Relaxed structures from a DFT study of Ba on Mg's site in Mg3CdTe4 (P-43m)

They can include metastable forms and reference structures, such as a clean host or a free molecule. Learned potentials proposed many of the starting structures, and made any amorphous part.

A periodic cell (BaCd6Mg17Te24, charge -2), relaxed in DD-RSH-CAM:
48
Lattice="6.4584 -6.4584 6.4584 6.4584 -6.4584 -6.4584 6.4584 12.9167 0" pbc="T T T"
Te 8.393 -5.127 -5.188
Te 11.245 4.561 -4.888
Mg 9.915 6.569 -3.467
Mg 9.732 -6.516 -3.303
Mg 9.81 0.066 -3.279
Ba 6.472 -3.336 -3.175
Mg 6.6 3.185 -3.237
Mg 12.918 3.248 -3.218
Te 4.895 1.605 -1.758
Te 8.124 -8.107 -1.656
Te 11.272 -4.784 -1.729
Te 8.199 4.842 -1.745
Te 14.556 -1.654 -1.648
Te 11.323 1.663 -1.622
Te 8.44 -1.363 -1.381
Te 10.976 7.803 -1.23
Cd 12.874 -6.465 -0.12
Mg 16.132 -3.342 -0.068
Mg 3.322 3.181 -0.093
Cd 6.523 6.406 -0.106
Cd 12.88 -0.047 -0.01
Cd 6.447 0.073 0.026
Mg 16.202 3.078 -0.016
Mg 9.679 3.24 -0.045
Mg 9.502 9.743 0.034
Mg 9.792 -3.266 0.063
Cd 12.934 6.309 0.095
Cd 18.324 0.981 0.946
Te 11.024 -7.857 1.415
Te 14.549 -4.927 1.565
Te 8.104 -4.826 1.598
Te 4.869 -1.672 1.567
Te 14.453 1.606 1.601
Te 4.844 4.826 1.563
Te 11.356 -1.703 1.701
Te 8.102 1.688 1.661
Te 11.274 4.674 1.695
Te 7.99 8.049 1.656
Mg 9.667 6.418 3.125
Mg 6.459 -3.258 3.154
Mg 9.68 -0.042 3.173
Mg 6.454 3.284 3.201
Mg 9.545 -6.503 3.293
Mg 12.992 3.205 3.312
Te 11.236 8.082 4.589
Te 8.101 -1.677 4.775
Te 11.273 1.546 4.763
Te 14.428 4.877 4.896

A periodic cell (BaCd6Mg17Te24, charge +1, net moment 1 μB), relaxed in DD-RSH-CAM with forces of up to 0.17 eV/Å left:
48
Lattice="6.4584 -6.4584 6.4584 6.4584 -6.4584 -6.4584 6.4584 12.9167 0" pbc="T T T"
Te 8.177 -4.962 -4.99
Te 11.229 4.79 -4.871
Mg 9.871 0.156 -3.398
Mg 9.684 -6.533 -3.317
Mg 12.853 3.244 -3.269
Mg 9.616 6.368 -3.267
Mg 12.871 -3.165 -3.216
Mg 6.517 3.15 -3.21
Ba 6.635 -2.921 -2.912
Te 11.222 -4.811 -1.729
Te 4.833 1.532 -1.73
Te 14.496 4.818 -1.712
Te 14.545 -1.645 -1.647
Te 8.078 4.748 -1.621
Te 11.295 1.652 -1.542
Te 11.05 7.881 -1.493
Te 8.748 -1.034 -1.104
Cd 12.881 -6.462 -0.132
Mg 3.244 3.146 -0.107
Mg 16.071 3.19 -0.117
Mg 16.128 -3.261 -0.046
Cd 12.985 -0.02 0.024
Cd 6.458 6.421 -0.029
Cd 12.877 6.365 0.01
Mg 9.567 9.617 0.036
Mg 9.672 3.257 0.059
Mg 9.906 -3.306 0.162
Cd 6.382 0.156 0.161
Te 11.069 -7.964 1.397
Te 8.036 -4.781 1.548
Te 14.525 -4.872 1.567
Te 4.833 -1.708 1.567
Te 14.578 1.635 1.626
Te 4.781 4.769 1.568
Te 11.389 -1.617 1.732
Te 8.108 1.694 1.74
Te 11.282 4.779 1.697
Te 8.008 8.044 1.684
Mg 9.565 -6.462 3.139
Mg 6.443 -3.248 3.214
Mg 12.919 3.163 3.23
Mg 9.678 6.449 3.219
Mg 9.694 -0.023 3.256
Te 8.093 -1.677 4.782
Te 11.28 1.603 4.825
Te 14.553 4.769 4.777
Te 11.272 8.075 4.781
Cd 12.88 6.384 6.381

A periodic cell (BaCd6Mg17Te24, charge +2), relaxed in DD-RSH-CAM:
48
Lattice="6.4584 -6.4584 6.4584 6.4584 -6.4584 -6.4584 6.4584 12.9167 0" pbc="T T T"
Te 8.671 -5.225 -5.345
Te 11.253 -1.616 -4.786
Te 8.174 1.697 -4.838
Te 11.315 4.99 -4.8
Ba 6.328 -4.139 -3.334
Mg 9.426 6.348 -3.276
Mg 9.895 -6.503 -3.16
Mg 9.633 0.003 -3.197
Mg 12.799 3.297 -3.159
Te 4.934 1.606 -1.758
Te 8.02 -7.947 -1.694
Te 8.061 -1.721 -1.729
Te 11.265 -11.201 -1.627
Te 11.305 -4.749 -1.614
Te 14.554 -1.622 -1.624
Te 11.221 1.659 -1.617
Te 7.989 4.777 -1.527
Te 10.674 7.633 -1.093
Mg 3.447 3.366 -0.206
Mg 9.645 -9.532 -0.054
Cd 6.545 -0.025 -0.099
Cd 12.961 -6.368 0.01
Mg 9.697 -3.118 -0.02
Mg 16.192 -3.137 0.009
Cd 12.907 0.03 -0.045
Mg 9.656 3.198 0.045
Cd 6.386 6.503 0.047
Cd 12.946 6.413 0.191
Mg 9.444 9.783 0.192
Te 11.275 -8.024 1.551
Te 8.092 -4.735 1.629
Te 4.877 -1.667 1.551
Te 11.284 -1.564 1.631
Te 8.052 1.612 1.639
Te 14.578 1.694 1.57
Te 11.203 4.796 1.724
Te 7.95 8.099 1.779
Mg 9.72 -6.416 3.141
Mg 12.936 -3.194 3.113
Mg 9.69 0.045 3.226
Mg 12.909 3.157 3.204
Mg 6.478 3.259 3.213
Mg 6.485 -3.196 3.273
Mg 9.655 6.509 3.291
Te 8.15 -8.14 4.694
Te 8.102 -1.586 4.818
Te 11.265 1.676 4.838
Cd 12.924 6.406 6.25

A periodic cell (BaCd6Mg17Te24, charge +2), relaxed in DD-RSH-CAM:
48
Lattice="6.4584 -6.4584 6.4584 6.4584 -6.4584 -6.4584 6.4584 12.9167 0" pbc="T T T"
Te 11.261 4.761 -4.852
Te 8.147 1.481 -4.777
Te 8.17 -4.012 -4.04
Mg 10.125 0 -3.563
Mg 9.64 6.446 -3.355
Mg 6.493 3.102 -3.22
Mg 12.862 3.21 -3.197
Mg 9.6 -6.313 -3.09
Te 8.948 -2.136 -2.164
Ba 5.674 -1.913 -1.951
Te 8.186 4.702 -1.782
Te 11.615 -5.028 -1.74
Te 14.46 4.868 -1.694
Te 14.664 -1.649 -1.571
Te 4.692 1.568 -1.642
Te 11.3 1.551 -1.627
Te 11.027 7.967 -1.562
Cd 6.638 6.439 -0.25
Mg 9.743 3.223 -0.067
Mg 16.018 3.26 -0.06
Cd 13.054 -6.651 0.043
Mg 10.048 -3.587 -0.015
Mg 16.133 -3.364 0.017
Cd 12.93 -0.09 -0.003
Cd 12.778 6.409 -0.036
Mg 3.233 3.282 0.134
Mg 9.424 9.496 0.061
Cd 5.967 0.673 0.693
Te 7.911 -4.634 1.412
Te 5.181 4.711 1.418
Te 11.013 -7.916 1.472
Te 11.337 -1.787 1.616
Te 4.592 -1.586 1.598
Te 14.517 1.62 1.567
Te 8.296 1.609 1.694
Te 11.256 4.777 1.665
Te 7.946 7.993 1.718
Mg 9.383 -6.291 2.985
Mg 6.389 -3.119 3.157
Mg 12.91 3.164 3.173
Mg 9.675 6.444 3.204
Mg 9.784 -0.176 3.26
Mg 6.658 3.257 3.267
Te 8.141 -8.106 4.735
Te 4.771 -4.725 4.746
Te 8.151 -1.787 4.806
Te 11.295 1.587 4.781
Cd 12.503 6.102 6.015
